Calculated properties

crystal; case; theory; remark; result
amorphous mixed oxide of indium, gallium and zinc in the atomic proportions 4:1:1; "O atom (bonded to 3 In and 1 Zn; 3.10 Å from the defect) at interstitial H (charge -1; as H on metal; nearest metals In at 1.9 Å, In at 2.2 Å, In at 2.5 Å, In at 2.6 Å and Zn at 3.2 Å)"; HSE06 on r²SCAN geometries; "such values missed their lab check; a learned potential made the glass; usually not the lowest form at this charge; includes a lasting rearrangement of the glass; the sign means little, as η is near 1"; nuclear quadrupole coupling constant C_Q of ¹⁷O -1.93 MHz
amorphous In-Ga-Zn oxide (In:Ga:Zn = 2:1:1); "O atom (bonded to 2 In, 1 Ga and 1 Zn; 2.99 Å from the defect) at interstitial H (charge +1; as a hydroxyl; nearest metals Ga at 2.5 Å, Zn at 2.6 Å, In at 2.7 Å, Zn at 2.8 Å and In at 3.0 Å)"; r2SCAN; "such values missed their lab check; a learned potential made the glass; includes a lasting rearrangement of the glass"; "nuclear quadrupole coupling constant C_Q of ¹⁷O 2.36 MHz; quadrupolar asymmetry 0.61"
amorphous In-Ga-Zn oxide (In:Ga:Zn = 5:1:3); "O atom (bonded to 2 In, 1 Ga and 1 Zn; 2.50 Å from the defect) at interstitial H (charge -1; as H on metal; nearest metals Zn at 1.7 Å, Ga at 1.7 Å, Zn at 2.8 Å, Zn at 2.9 Å and Ga at 3.1 Å)"; HSE06 on r²SCAN geometries; "such values missed their lab check; a learned potential made the glass; usually not the lowest form at this charge; includes a lasting rearrangement of the glass"; nuclear quadrupole coupling constant C_Q of ¹⁷O -2.70 MHz
InGaZnO4 (amorphous); O atom (bonded to 1 In, 1 Ga and 1 Zn at 1.87 to 2.10 Å), sample 2, generated by quenching, no defect introduced; LAK on r²SCAN geometries; "such values missed their lab check; a learned potential made the glass"; nuclear quadrupole coupling constant C_Q of ¹⁷O 3.27 MHz
amorphous InZnO_x (In/Zn = 1/3); "O atom (bonded to 2 In and 2 Zn; 2.89 Å from the defect) at an O vacancy (charge 0; the missing O was bonded to 1 In and 3 Zn; nearest metals Zn at 1.7 Å, Zn at 1.8 Å, In at 2.0 Å, Zn at 2.4 Å and In at 3.3 Å)"; r2SCAN; "such values missed their lab check; a learned potential made the glass"; "nuclear quadrupole coupling constant C_Q of ¹⁷O -1.80 MHz; quadrupolar asymmetry 0.24"
amorphous In-Ga oxide (In:Ga = 2:1); "O atom (bonded to 2 In and 2 Ga; 2.75 Å from the defect) at interstitial H (charge +1; as a hydroxyl; nearest metals Ga at 2.4 Å, In at 2.4 Å, Ga at 2.6 Å, Ga at 2.6 Å and In at 2.8 Å)"; HSE06 on r²SCAN geometries; "such values missed their lab check; a learned potential made the glass; includes a lasting rearrangement of the glass"; nuclear quadrupole coupling constant C_Q of ¹⁷O -2.16 MHz
amorphous mixed oxide of indium, gallium and zinc in the atomic proportions 3:1:2; "O atom (bonded to 1 In and 2 Zn; 3.89 Å from the defect) at interstitial H (charge -1; as a hydroxyl; nearest metals Zn at 2.5 Å, Ga at 2.6 Å, Zn at 2.6 Å, Zn at 2.6 Å and In at 2.7 Å)"; r2SCAN; "such values missed their lab check; a learned potential made the glass; it may ionize in a larger cell; metals trap two of the electrons, and in HSE06 such forms are almost never as stable as charge +1; includes a lasting rearrangement of the glass"; "nuclear quadrupole coupling constant C_Q of ¹⁷O 4.21 MHz; quadrupolar asymmetry 0.85"
amorphous mixed oxide of indium, gallium and zinc in the atomic proportions 1:2:1; "O atom (bonded to 2 In and 1 Ga; 3.25 Å from the defect) at an O vacancy holding two H (charge 0; as two H on metals; the missing O was bonded to 3 In; nearest metals In at 2.1 Å, In at 2.1 Å, In at 2.1 Å, Ga at 3.2 Å and Zn at 3.7 Å)"; r2SCAN; "such values missed their lab check; a learned potential made the glass"; "nuclear quadrupole coupling constant C_Q of ¹⁷O 4.77 MHz; quadrupolar asymmetry 0.27"
amorphous GaZnO_x (Ga/Zn = 2/1); O atom (bonded to 2 Ga and 1 Zn at 1.81 to 1.99 Å) (the highest in coupling of 3 such), sample 1, generated by quenching, no defect introduced; HSE06 on r²SCAN geometries; "such values missed their lab check; a learned potential made the glass"; nuclear quadrupole coupling constant C_Q of ¹⁷O 5.73 MHz
amorphous In-Ga-Zn oxide (In:Ga:Zn = 5:1:6); "O atom (bonded to 4 In; 2.86 Å from the defect) at interstitial H (charge +1; as a hydroxyl; nearest metals In at 2.6 Å, In at 2.6 Å, In at 2.7 Å, In at 2.8 Å and Zn at 3.5 Å)"; LAK on r²SCAN geometries; "such values missed their lab check; a learned potential made the glass; includes a lasting rearrangement of the glass"; nuclear quadrupole coupling constant C_Q of ¹⁷O 3.77 MHz
amorphous In-Ga-Zn oxide (In:Ga:Zn = 1:3:6); O atom (bonded to 3 Ga and 1 Zn at 1.84 to 2.34 Å), defect-free, quenched sample 1; r2SCAN; "such values missed their lab check; a learned potential made the glass; the sign means little, as η is near 1"; "nuclear quadrupole coupling constant C_Q of ¹⁷O 2.34 MHz; quadrupolar asymmetry 0.90"
amorphous mixed oxide of indium, gallium and zinc in the atomic proportions 2:1:3; "O atom (bonded to 3 In and 1 Ga; to 2 In and 1 Ga without the defect; 3.70 Å from the defect) at interstitial H (charge +1; as a hydroxyl; nearest metals Zn at 2.5 Å, In at 2.7 Å, In at 2.7 Å, In at 2.7 Å and Zn at 2.9 Å)"; LAK on r²SCAN geometries; "such values missed their lab check; a learned potential made the glass; includes a lasting rearrangement of the glass"; nuclear quadrupole coupling constant C_Q of ¹⁷O -2.23 MHz
amorphous In-Ga-Zn oxide (In:Ga:Zn = 1:1:2); "O atom (bonded to 1 Ga and 3 Zn; 3.90 Å from the defect) at interstitial H (charge -1; as a hydroxyl; nearest metals Zn at 2.3 Å, Zn at 2.4 Å, In at 2.5 Å, Ga at 2.6 Å and Ga at 2.8 Å)"; LAK on r²SCAN geometries; "such values missed their lab check; a learned potential made the glass; it may ionize in a larger cell; metals trap two of the electrons, and in HSE06 such forms are almost never as stable as charge +1"; nuclear quadrupole coupling constant C_Q of ¹⁷O -3.72 MHz
amorphous mixed oxide of indium, gallium and zinc in the atomic proportions 2:3:1; O atom (bonded to 1 In and 2 Ga at 1.90 to 2.10 Å), sample 2, generated by quenching, no defect introduced; LAK on r²SCAN geometries; "such values missed their lab check; a learned potential made the glass"; nuclear quadrupole coupling constant C_Q of ¹⁷O 3.48 MHz
amorphous InGaO_x (In/Ga = 1/1); O atom (bonded to 3 Ga at 1.82 to 1.93 Å), sample 1, generated by quenching, no defect introduced; r²SCAN with semicore states; "such values missed their lab check; a learned potential made the glass"; nuclear quadrupole coupling constant C_Q of ¹⁷O 5.28 MHz
amorphous InGaO_x (In/Ga = 1/2); "O atom (bonded to 2 In and 1 Ga; to 3 In and 1 Ga without the defect; 2.26 Å from the defect) at an O vacancy (charge +2; the missing O was bonded to 1 In and 2 Ga; nearest metals Ga at 2.1 Å, In at 2.1 Å, Ga at 2.2 Å, Ga at 2.6 Å and Ga at 3.4 Å)"; HSE06 on r²SCAN geometries; "such values missed their lab check; a learned potential made the glass; includes a lasting rearrangement of the glass"; nuclear quadrupole coupling constant C_Q of ¹⁷O 3.82 MHz
amorphous Ga-Zn oxide (Ga:Zn = 1:2); O atom (bonded to 1 Ga and 2 Zn at 1.79 to 1.93 Å), defect-free, quenched sample 2; HSE06 on r²SCAN geometries; "such values missed their lab check; a learned potential made the glass"; nuclear quadrupole coupling constant C_Q of ¹⁷O 4.81 MHz
amorphous mixed oxide of indium, gallium and zinc in the atomic proportions 1:4:1; "O atom (neighbours Ga at 1.85 Å (which has 3 O), Zn at 1.95 Å (4 O), In at 2.06 Å (6 O); 3.23 Å from the defect) at an O vacancy (charge 0; the missing O was bonded to 3 Ga; nearest metals Ga at 1.4 Å, Ga at 1.6 Å, Ga at 2.1 Å, Ga at 2.8 Å and Ga at 3.4 Å)"; r2SCAN; "such values missed their lab check; a learned potential made the glass"; "nuclear quadrupole coupling constant C_Q of ¹⁷O 5.20 MHz; quadrupolar asymmetry 0.63"
amorphous In-Ga-Zn oxide (In:Ga:Zn = 4:2:3); "O atom (bonded to 2 In, 1 Ga and 1 Zn; 3.52 Å from the defect) at interstitial H (charge -1; as a hydroxyl; nearest metals Ga at 2.2 Å, Zn at 2.2 Å, Ga at 2.5 Å, Zn at 2.6 Å and In at 3.1 Å)"; LAK on r²SCAN geometries; "such values missed their lab check; a learned potential made the glass; metals trap two of the electrons, and in HSE06 such forms are almost never as stable as charge +1; includes a lasting rearrangement of the glass"; nuclear quadrupole coupling constant C_Q of ¹⁷O 2.48 MHz
amorphous InGaO_x (In/Ga = 1/5); O atom (bonded to 4 Ga at 1.92 to 2.28 Å), sample 2, generated by quenching, no defect introduced; HSE06 on r²SCAN geometries; "such values missed their lab check; a learned potential made the glass; the sign means little, as η is near 1"; nuclear quadrupole coupling constant C_Q of ¹⁷O 1.70 MHz
amorphous In-Ga-Zn oxide (In:Ga:Zn = 1:3:2); O atom (bonded to 2 Ga and 2 Zn at 1.82 to 2.41 Å), defect-free, quenched sample 2; LAK on r²SCAN geometries; "such values missed their lab check; a learned potential made the glass"; nuclear quadrupole coupling constant C_Q of ¹⁷O -3.75 MHz